Calculated properties

## Ga$_{6}$AgBa$_{4}$AsSe$_{10}$S$_{6}$ (Pm)
DFT-r2SCAN results
magnetic moment: 0.0 Bohr magnetons per atom

## Ga$_{2}$Ni$_{5}$Fe (P4/mmm)
DFT-r2SCAN results
magnetic moment: 0.5 Bohr magnetons per atom

## Ta$_{4}$Pb$_{3}$O$_{13}$ (R3m)
DFT-r2SCAN results
magnetic moment: 0.0 Bohr magnetons per atom

## InScCu$_{2}$Ba$_{3}$O$_{5}$Te$_{2}$ (C2/m)
DFT-HSE06 results
magnetic moment: 0.0 Bohr magnetons per atom

## RbBiO2 (C2/c)
DFT-HSE06 results
magnetic moment: 0.0 Bohr magnetons per atom

## C$_{9}$O$_{17}$S (Cm)
r2SCAN+D3 results
magnetic moment: 0.0 Bohr magnetons per atom

## InCuIrY (F-43m)
DFT-r2SCAN results
magnetic moment: 0.0 Bohr magnetons per atom

## SnTa$_{2}$Zr$_{2}$C$_{3}$Sb (R3m)
r2SCAN+rVV10 results
magnetic moment: 0.0 Bohr magnetons per atom